Calculated properties

1. α-Al2O3, Cd atom occupying an Al lattice site (CdAl), charge 0, spin 1/2, about C1 symmetry, nucleus: Cd with 6 O at 2.03 to 2.23 Å, part of the defect, 2.18 Å from the atom with the most spin: HSE06 (remark: the isotropic part lacks core polarization) ¹¹¹Cd principal hyperfine coupling of smallest magnitude 299 MHz, middle-magnitude eigenvalue of the ¹¹¹Cd hyperfine tensor A 486 MHz, largest-magnitude principal value of the ¹¹¹Cd hyperfine tensor 513 MHz